crystal & space group & method & result \\
\hline
RbOH·H2O & Cm & r2SCAN, for one domain at 0 K & abs(d$_{33}$) 6.2 pC/N \\
Sb$_2$SiO$_5$ & C2/c, #15 & r2SCAN & static k value 56.5 \\
LiP & P3$_2$21, #154 & HSE06 & calculated smallest valence-to-conduction band separation at the same k-point 1.19 eV \\
La4MgRh6Ge6 & Im-3m & PET-MAD, quasi-harmonic to first order, on a structure that the potential relaxed and DFT didn't & mean linear thermal expansivity at 300 K calculated with a machine-learned force field (MLFF) 10.5 ppm/K; mean linear thermal expansion coefficient from 300 to 1000 K predicted by a machine-learning potential 10.8 ppm/K; average Grüneisen parameter at 300 K from a machine-learning potential 1.51; MLIP-predicted isochoric thermal pressure coefficient at 300 K 3.03 MPa/K; linear thermal expansion coefficient along the a axis at 300 K from a machine-learning potential 10.5 ppm/K; α$_b$ (300 K, MLIP) 10.5 ppm/K \\